Computed values

formula, space group, system, method, remark, result
monoclinic HfO2, P21/c, "C on O's site next to Sn on Hf's site, on the O site with 3 Hf neighbours at a mean 2.08 Å, net spin 0 μB at charge +2 and 1 μB at charge +1, in a metastable form at charge +2", DFT-r2SCAN, a lower electronic state was found; one charge is never the lowest (negative U); such energies were too low in their lab check, "vertical emission energy for recombination of a conduction band electron with the defect in charge state +2 1.72 eV; vertical optical ionization energy, electron to the conduction band, initial charge state +1 4.22 eV"
α-cristobalite SiO2(101) surface with 4.9 single silanol groups per nm², -, "band of the bend of OH bonded to Hf and Si (one mode per cell) at the reacting site before the step O-Hf(OMe)3* + H2O → O-Hf(OH)(OMe)2* + MeOH (earlier: Hf(OMe)4 monomer binds at O-H and loses OMe as MeOH), 1.6 nm² cell", rev-vdW-DF2, not checked against measurements, IR intensity per cell with the field normal to the surface 46 km/mol